Task: estimate the DD-RSH-CAM result for Pd substituting for Bi (5-fold site) in HP-Bi2O3 (P31c) (6.25% Pd).
Answer: calculated largest energy gap near the Fermi level 2.625 eV, calculated HOMO-LUMO gap 2.625 eV, cell spin magnetic moment 1 μB and max. atomic spin moment m_s 0.581 μB
In the lab, undoped Bi2O3 (phase not stated) shows a band gap of 2.8 eV (300 K, direct).

Q: What does LDA give for Te substituting for Se (TeSe) (site 1 of 2) in ordered BaS0.25Se0.75 (Pmmm) (8.33% Te substitution)?
A: The calculated largest energy gap near the Fermi level is 1.864 eV and the calculated HOMO-LUMO gap is 1.864 eV.

Q: What does HSE06 give for the neutral S vacancy (VS) (site 6 of 8) in ordered Cd0.75Zn0.25S (Pm) (supercell size: 32 atoms)?
A: The calculated largest energy gap near the Fermi level is 2.245 eV and the calculated HOMO-LUMO gap is 2.245 eV.

Q: What does r2SCAN give for Hf substituting for Cu (HfCu) in chalcopyrite copper gallium ditelluride (substituted fraction x = 1/8) (remark: doubtful: the moment doesn't fit the electron count, so bands are partly filled on this k-mesh)?
A: The calculated largest energy gap near the Fermi level is 0.215 eV and the calculated HOMO-LUMO gap is 0.000 eV.
When undoped CuGaTe2 (chalcopyrite, I-42d) is measured, the band gap is 1.24 eV.

Q: What does optB88-vdW give for rubidium(I) oxide (R-3m)?
A: The calculated largest energy gap near the Fermi level is 0.211 eV and the calculated HOMO-LUMO gap is 0.211 eV.

Task: estimate the HISS+SOC result for the neutral O interstitial (O_i) in BiSbSe3 (Pmn2_1) (supercell size: 40 atoms).
Answer: calculated largest energy gap near the Fermi level 1.152 eV and calculated HOMO-LUMO gap 1.152 eV

Q: What does DD-RSH-CAM give for a neutral Si antisite on the Ge site (SiGe) (site 1 of 2) in ordered Ge0.375Si0.625 (P-4m2) (supercell size: 32 atoms)?
A: The calculated largest energy gap near the Fermi level is 0.959 eV and the calculated HOMO-LUMO gap is 0.959 eV.

Task: estimate the HSE06 result for S substituting for P (SP) (site 2 of 2) in CsP2H3O6 (P-1) (substituted fraction x = 1/4) (remark: doubtful).
Answer: calculated largest energy gap near the Fermi level 2.419 eV

Q: What does HSE06 give for a neutral Mg vacancy (site 6 of 7) in Mg7ZnO8 (Cm) (32-atom cell)?
A: The calculated largest energy gap near the Fermi level is 2.443 eV, the calculated HOMO-LUMO gap is 1.393 eV, the cell spin magnetic moment is 2 μB and the max. atomic spin moment m_s is 0.627 μB.

Task: estimate the DSH result for neutral interstitial Mg (Mg_i) in MgCd2Se3 (magnesium cadmium selenide) (Cm) (supercell size: 24 atoms).
Answer: calculated largest energy gap near the Fermi level 1.084 eV and calculated HOMO-LUMO gap 0.981 eV

Task: estimate the PBEsol+U+SOC result for Cd substituting for Li (CdLi) in lithium manganese dioxide (Fddd) (substituted fraction x = 1/8).
Answer: calculated largest energy gap near the Fermi level 0.549 eV and calculated HOMO-LUMO gap 0.549 eV

Task: estimate the HSE03 result for ordered Mg0.125Zn0.875O (I-42m).
Answer: calculated largest energy gap near the Fermi level 2.444 eV and calculated HOMO-LUMO gap 2.444 eV